compound & space group & theory & result & observed \\
\hline
CrSbSe3 & Pnma & r²SCAN+rVV10 & elastic shear modulus 25.3 GPa; Young modulus 63.1 GPa; Poisson's ratio 0.25; calculated density 5.80 g/cm³; bulk modulus −V(∂P/∂V) 39.9 GPa; Ranganathan–Ostoja-Starzewski anisotropy index 0.78 & - \\
SnPt$_6$Ba$_2$B & R$\bar{3}$m & r2SCAN meta-GGA & width of the hyperbolic region 0.00 eV; mean imaginary dielectric constant ε₂ due to interband transitions at wavelengths of 800 to 2500 nm 36 & - \\
BaPdAuSn2 & P4/nmm & r2SCAN meta-GGA & Drude plasma energy ħΩ_p 4.29 eV; r.m.s. Fermi speed 6.09 ×10⁵ m/s; ρλ 17.8 ×10⁻¹⁶ Ω m²; lowest free-carrier plasma energy 2.46 eV; largest principal value of ω$_p$ 4.96 eV; figure of merit ρλ along the optimal transport axis 13.2 ×10⁻¹⁶ Ω m² & - \\
MgScTiS4 & Imma & r2SCAN meta-GGA & Drude plasma energy ħΩ_p 0.78 eV; r.m.s. Fermi speed 1.41 ×10⁵ m/s; ρλ 146 ×10⁻¹⁶ Ω m²; lowest free-carrier plasma energy 0.64 eV; largest principal value of ω$_p$ 0.88 eV; figure of merit ρλ along the optimal transport axis 111 ×10⁻¹⁶ Ω m² & - \\
SrPd5Sn2 & Immm & r2SCAN meta-GGA & width of the hyperbolic region 0.00 eV; mean imaginary dielectric constant ε₂ due to interband transitions at wavelengths of 800 to 2500 nm 37 & - \\
Y$_4$C$_2$O & Imma & r2SCAN meta-GGA & elastic stiffness C44 88.2 GPa; elastic stiffness C55 78.6 GPa; elastic stiffness C66 49.9 GPa & - \\
PuCa$_2$TlBr$_8$ & P2/m & r²SCAN+rVV10 & electron effective mass at 19° from [101] 15 m_e & - \\
Ni6Si2P & P-62m & r2SCAN meta-GGA & elastic shear modulus 67.8 GPa; Young modulus 184 GPa; Poisson's ratio 0.36; calculated density 7.45 g/cm³; bulk modulus −V(∂P/∂V) 207 GPa; Ranganathan–Ostoja-Starzewski anisotropy index 3.3 & - \\
fcc Cu & - & r2SCAN meta-GGA & elastic stiffness C11 202 GPa; elastic stiffness C12 144 GPa; elastic stiffness C44 91.5 GPa & C11 170 GPa (fcc, single crystal, 298 K), C12 121.4 GPa (A1, single crystal, 298 K, adiabatic), C44 75.3 GPa (fcc, single crystal, 298 K) \\
Pd$_6$YSb & P4/mmm & r2SCAN meta-GGA & computed electronic band gap 0.0 eV & - \\
Y4InN3 & P63/mmc & r2SCAN meta-GGA & elastic shear modulus 79.4 GPa; Young modulus 194 GPa; Poisson's ratio 0.22; calculated density 5.95 g/cm³; bulk modulus −V(∂P/∂V) 118 GPa; Ranganathan–Ostoja-Starzewski anisotropy index 0.04 & - \\
InRhPt$_2$ & I4/mmm & r2SCAN meta-GGA & number of electrons in occupied 5p states per In atom 2.1; occupied In 5p band centre relative to E$_F$ -4.42 eV & - \\